Na$_3$Li$_2$SbO$_5$ (space group Cm, #8) by AM05 (remark: doubtful: it includes the strain energy of another functional's geometry) => formation enthalpy -1.6 eV/atom
SrAu$_2$SiSe$_4$ (space group I222, #23), (010) surface, 11.6 Å thick film by r²SCAN => γ$_{surf}$ 0.4 J m⁻²
Ti$_2$PdN (space group P6$_3$/mmc, #194), (11-20) surface, 7.4 Å thick film by r²SCAN => γ$_{surf}$ 2.2 J m⁻²
FeCo$_8$Ni$_3$ (space group P-31m, #162), neutral antisite Fe on the Ni sublattice (site 1 of 2), 36-atom supercell, elemental reference states by PET-OMat-S (machine-learned potential) => ΔE$_f$ -0.1 eV
IrCoGa$_2$ (space group P4/mmm, #123), (110) surface, 6.3 Å thick film by r2SCAN+rVV10 => vacuum work function 4.8 eV
Hf$_4$TiCN$_4$ (space group I4/m, #87), substitutional O impurity at the N site, substituted fraction x = 1/16 by r²SCAN => density of states within about 0.4 eV of the Fermi energy 0.314 states/eV per atom
CaAg5F8 (space group I-4), Cl substituting for F (2-fold site), 1 in 16 by GGA-PBEsol => density of states within about 0.4 eV of the Fermi energy 0.365 states/eV per atom
PdNiAu$_2$Sn$_4$ (space group P2/m, #10), substitutional Al impurity at the Sn site (6-fold site), substituted fraction x = 1/16 by r²SCAN => a-axis length 5.468 Å, b 4.118 Å, unit cell dimension c 7.184 Å, avg. dopant–NN distance (6 neighbors) 2.639 Å, change in average atomic volume -1.184 %
Pt$_4$CoCuAl$_6$ (space group I4/mmm, #139) by BLYP => theoretical bandgap energy 0.0 eV
HfPdZn$_4$ (space group P4/mmm, #123), (101) surface, 11.5 Å thick film by r2SCAN+SOC (remark: doubtful: it includes the strain energy of another functional's geometry) => γ$_{surf}$ 1.6 J m⁻²
Pd$_3$PtSi$_4$ (space group Pm, #6) by MACE-MPA-0 (machine-learned potential) => mean atomic volume 15 Å³ per atom
CoNi$_2$Se$_4$ (space group C2/m, #12), (010) surface, 9.0 Å thick film by r²SCAN => ⟨d$_{NN}$⟩ 2.302 Å, height difference between the highest and lowest nuclei in the film 7.527 Å, minimum interatomic distance 2.227 Å
Zr$_3$Pt$_2$AuAl$_3$ (space group P31m, #157), neutral antisite Au on the Al sublattice, supercell size: 54 atoms by HISS => density of states within about 0.4 eV of the Fermi energy 0.407 states/eV per atom
Fe$_4$GaAl$_5$ (space group P4/mmm, #123), (110) surface, 4.1 Å thick film by PBEsol+DMFT => maximum long-time d-shell magnetic moment in the paramagnetic phase 1.671 μ_B, largest instantaneous d-shell magnetic moment 2.249 μ_B, quasiparticle mass enhancement 1/Z 3.940
BaSrPd$_2$P$_2$ (space group P-3m1, #164), substitutional Se impurity at the P site, substituted fraction x = 1/8 by LDA => density of states within about 0.4 eV of the Fermi energy 0.562 states/eV per atom
In$_8$P$_3$AsSb$_4$ (space group Pm, #6) by LDA => theoretical energy of the lowest unoccupied state relative to the highest occupied state 0.000 eV
SrNiAl$_2$ (space group R-3m, #166) by r²SCAN => a-axis length 4.202 Å, unit cell dimension c 17.22 Å, density ρ 3.789 g cm⁻³, ⟨d$_{NN}$⟩ 2.688 Å, minimum interatomic distance 2.471 Å
La3CoSn (space group Pm-3m) by MS-PBEl => density of states within about 0.4 eV of the Fermi energy 0.653 states/eV per atom
Hf$_6$FeTe$_2$ (space group P31m, #157), substitutional P impurity at the Te site, substituted fraction x = 1/6 by vdW-DF3-opt2 (remark: doubtful: it includes the strain energy of another functional's geometry) => substitution energy E$_{sub}$ -1.4 eV
CePd2Si2, (100) film, about 8 Å thick by GGA-PBEsol => net magnetization 0.1 μB per atom
Ti$_2$VMoC$_4$ (space group R3m, #160) by HSE06 (remark: doubtful: it includes the strain energy of another functional's geometry) => formation enthalpy -0.6 eV/atom
Sn3Se4 (space group C2/m), (001) surface, 12.4 Å film by TM (remark: doubtful: it includes the strain energy of another functional's geometry) => γ$_{surf}$ 0.4 J m⁻²
CaLaCuGa (space group F-43m, #216), (110) surface, 7.7 Å thick film by HSE12s (remark: doubtful: it includes the strain energy of another functional's geometry) => γ$_{surf}$ 0.8 J m⁻²
FrTl3I4 (space group Cmmm), neutral Tl vacancy (site 2 of 2), 32-atom cell, from the pure elements by GGA-PBEsol => ΔE$_f$ 1.6 eV
Mg$_2$Pd$_5$P$_2$ (space group P4/mmm, #123), substitutional Ag impurity at the Pd site (14-fold site), substituted fraction x = 1/20 by r²SCAN => density of states within about 0.4 eV of the Fermi energy 0.218 states/eV per atom
TiV$_7$ (space group R-3m, #166), substitutional Ta impurity at the Ti site, substituted fraction x = 1/4 by PET-OMAD-S (machine-learned potential) => substitution energy E$_{sub}$ 0.0 eV
hexagonal Ga2S3 (space group P61), As substituting for S (site 1 of 3), 1 in 18 by HSE06 => theoretical largest energy gap near the Fermi level 1.307 eV, net spin magnetisation per cell 1 μ_B, maximum atom-resolved spin moment 0.386 μ_B [measured: undoped Ga2S3 (Cc): band gap = 3.2 eV]
Mg4Rh7As6 (space group Im-3m), neutral Rh vacancy (4-fold site), 34-atom cell by LAK => density of states within about 0.4 eV of the Fermi energy 0.332 states/eV per atom
Bi$_3$AsSe$_3$ (space group P2$_1$/m, #11), (010) surface, 10.5 Å thick film by LDA (remark: doubtful: it includes the strain energy of another functional's geometry) => γ$_{surf}$ 0.6 J m⁻²
FrLiZnPo$_2$ (space group I-4m2, #119) by r²SCAN => hole effective mass m$_h$* harmonically averaged over directions 0.302 mₑ
MgPb3S3Se (space group Cm), (010) surface, 4.1 Å film by LDA => VBM depth below vacuum 5.2 eV
YCu$_2$As$_2$ (space group P-3m1, #164), (11-20) surface, 6.0 Å thick film by N12 => vacuum work function 4.0 eV